compound & case & theory & remark & result \\
\hline
amorphous Ga-Zn oxide (Ga:Zn = 1:1) & Zn atom (neighbours O at 1.87, 1.94, 2.04 and 2.28 Å; nearest metal Zn at 2.84 Å; 3.22 Å from the defect) at an O vacancy (charge +1; the missing O was bonded to 1 Ga and 2 Zn; nearest metals Ga at 1.5 Å, Zn at 2.1 Å, Zn at 2.2 Å, Ga at 2.9 Å and Ga at 3.2 Å) & LAK on r2SCAN geometries & not checked against measurements; a learned potential made the glass; the isotropic part lacks core polarization; this form is never the stable one in HSE06 & isotropic ⁶⁷Zn hyperfine coupling 14.5 MHz; principal ⁶⁷Zn hyperfine value (smallest in size) 13.8 MHz; principal ⁶⁷Zn hyperfine value (middle in size) 14.2 MHz; principal ⁶⁷Zn hyperfine value (largest in size) 15.6 MHz \\
gaseous Si(NCO)(NMe2)3 & - & PBE0-D3(BJ) & - & dipole moment 3.10 D; HOMO energy -6.34 eV; computed HOMO-LUMO gap 5.99 eV; zero-point energy 691.7 kJ/mol; standard entropy at 298 K 563 J/(mol K); harmonic wavenumber of the strongest infrared band 2394 cm-1 \\
monoclinic Ga$_{2}$O$_{3}$ & In–vacancy defect pair ($\mathrm{In_{Ga}}$–$\mathrm{V_{Ga}}$), in its lowest form at each charge & DD-r2SCAN & the supercell may bias an open shell's anisotropy; not checked against measurements & slope of the formation energy with tensile biaxial strain in the (001) plane (charge -2, Fermi level at the valence band top) -13 meV/%; slope of the formation energy with tensile strain under uniaxial stress along [100] (charge -2, Fermi level at the valence band top) -95 meV/% \\
amorphous HfO$_{2}$/amorphous SiO$_{2}$ stack sandwiched between TiN(001) electrodes with 1.7 additional oxygen atoms/nm² & Ti atom (bonded to 6 N at 2.09 to 2.13 Å; 4.2 Å into the electrode from the electrode's outer plane against the amorphous SiO2) in a stack & r2SCAN ΔSCF & atoms' shifts narrowly missed their lab check; one small model of the interface & core-level Ti 2p3/2 binding energy (from the Fermi level, calibrated to one measured line) 455.13 eV; core-level Ti 2p binding-energy shift (relative to the mean line inside the electrode) 0.00 eV \\
tetragonal (P42/nmc) HfO$_{2}$:Mn with Mn at a cation-site fraction of 6.25% and compensating V_O at an O-site fraction of 3.12% & stress-free, one quasi-random Hf30Mn2O62 cell & GGA-PBEsol & the same calculation in r2SCAN+rVV10 missed its lab check; the tetragonal cell is distorted, and is tetragonal only on average & energy relative to the polar Pca21 phase 15.0 meV per formula unit \\
an interstitial O2 molecule in amorphous In-Ga-Zn oxide (In:Ga:Zn = 1:1:4) & Fermi level at the conduction band minimum, against O2 gas & HISS & a learned potential made the glass; not checked against measurements, and a related check on crystals missed; without dispersion & standard deviation over sites beside voids of the formation energy (charge 0) 0.32 eV; standard deviation over sites beside voids of the formation energy (charge -1) 0.38 eV; standard deviation over sites beside voids of the formation energy (charge -2) 0.21 eV \\
the gas-phase reaction SiCl3(CH2CH2CH3) + SiF(OSiH3)3 → SiFCl2(CH2CH2CH3) + SiCl(OSiH3)3 & second reactant: a molecular model of a fluoride; surface modeled: silica & r2SCAN-D4//ωB97X-D3(BJ) & not checked against measurements & activation enthalpy at 298 K (from separated reactants, singlet path) 161.4 kJ/mol \\
amorphous InGaZnO$_{4}$ with a low mass density of 4.75 g cm⁻³ & O atom (bonded to 1 In and 3 Ga at 1.90 to 2.42 Å), defect-free, quenched sample 7 & HSE06 on r2SCAN geometries & such values missed their lab check; a learned potential made the glass & quadrupole coupling C_Q of ¹⁷O 3.43 MHz \\
Al$_{2}$O$_{3}$ & PKA on the O sublattice, corundum structure, bonded to 4 Al, 190-atom cell at 0 K, kicked along [1 -0.64 -0.36 -0.5], 54° from pointing at a bonded neighbour, on a line that passes 0.7 Å from the O atom 2.6 Å ahead & r2SCAN molecular dynamics & this method missed its lab check in oxides & threshold displacement energy (for any lasting damage) 31.1 eV; threshold displacement energy (for a Frenkel pair, not necessarily of the struck atom) 31.1 eV \\
BC adsorbed on Al-terminated Al3Ta(110) & - & rev-vdW-DF2 & this method missed its lab check & formation energy (against BH3(g), CH4(g) and H2(g)) 1.50 eV \\
adsorbate-free (111) surface of CoSi$_{2}$ with Si/Co/Si as its top three atomic layers & C atom (in C2H6ClSi; bonded to 3 H and Si; one of 2 alike) of reacted SiMe2Cl2 (split into C2H6ClSi (on Co) and Cl (on Co and Si)), coverage 0.91 per nm² & r2SCAN on r2SCAN+rVV10 geometries & other products may be lower & Bader charge of C (ground state) -0.74 e; Bader charge of C (with the core hole, counting its charge) -1.41 e; adsorbate's gain of Bader electrons with the core hole (which overstates the charge transfer) 0.50; range of the initial-state C 1s shifts over the like atoms (highest less lowest) 0.09 eV \\
Si(100)-(2×1), with one F on each dimer atom & etch step (*Si)SiF3 → *SiF + SiF2(g) (SiF2 leaving; once the site has reacted with 2 F2), 1.18 nm² cell & HSE06-D3(BJ)//r2SCAN+rVV10 & not checked against measurements & reaction energy (to the adsorbed products, before desorption) 2.04 eV \\